Calculated properties

DFT-PBEsol run on La5 S2 Se5 in C2/m finished: crystallographic density D_x = 5.69 g/cc, energy relative to the most stable decomposition products = 44 meV atom⁻¹, density of states at the Fermi energy = 0.17 per eV per atom
r2SCAN+rVV10 run on Na6Zn3Si3Se8S4 in I-42m finished: compression modulus = 36 GPa
DFT-r2SCAN run on CsCl-type MnHg finished: max. atomic moment = 4.25 Bohr magnetons, spontaneous magnetization = 0.00 T, magnitude of the spin polarisation of the Fermi-level density of states = 0.00 %, min(E_non-FM) − E_FM = -56.1 meV per magnetic atom; vs experimental value: ordered moment = 3.9 μB (for Mn, neutron diffraction)
DFT-r2SCAN run on Hf1 La3 Mg3 O12 Ta1 in Fddd finished: crystallographic density D_x = 6.36 g/cc, energy relative to the most stable decomposition products = 16 meV atom⁻¹, cohesive energy per atom = 6.73 eV atom⁻¹
DFT-PBEsol run on K1 La4 O4 Te3 Tl1 in Cmmm finished: weighted surface energy γ̄ (Wulff shape) = 0.22 J m⁻², percentage of total facet area from the dominant form in the equilibrium morphology = 72 %, degree of flatness of the equilibrium particle shape = 6.93, Wulff shape elongation = 1.05, energy of formation for a particle 5 nanometres in size = -2.384 eV atom⁻¹
DFT-HSE06 run on Mg5FeSiO8 in Immm finished: magnetic moment per atom = 0.00 μ_B/atom
r2SCAN+rVV10 run on Tl(OH)F2 in R3m, (11-20) surface finished: surface energy per unit area = 0.24 J m⁻²
DFT-HSE06 run on Ag1 Te2 Y1 in P-42_1m finished: calculated VBM–CBM gap = 1.44 eV
DFT-HSE06 run on In16 O56 Sn15 Te1 in R-3m finished: calculated VBM–CBM gap = 0.00 eV
r2SCAN+rVV10 run on Ir2 Pb3 S3(10-11) surface in R-3 (remark: may be polar) finished: surface energy per unit area = 0.99 J m⁻²
r2SCAN+U run on As1 Cu1 Ni1 O4 in Cmcm finished: compression modulus = 140 GPa
DFT-PBEsol run on Ac1 Si2(21-30) surface in P6/mmm finished: workfunction = 3.65 eV
DFT-r2SCAN run on Ac1 As1 S1 in P4mm finished: average volume per atom = 26.7 Å3/atom
DFT-r2SCAN run on Co2Ru2GaAl3 in P4/nmm finished: crystallographic density D_x = 7.89 g/cc, energy relative to the most stable decomposition products = 15 meV atom⁻¹, cohesive energy per atom = 5.01 eV atom⁻¹, density of states at the Fermi energy = 0.30 per eV per atom
DFT-r2SCAN run on Al4 As6 Mg1 Si1 in P-42_1m finished: calculated VBM–CBM gap = 1.73 eV
DFT-r2SCAN run on In2 O6 Zn3 in P2_1/m finished: average volume per atom = 12.5 Å3/atom